Simulation summary

According to RPBE, α-VIr in Cmmm has an E_f of -0.53 eV atom⁻¹.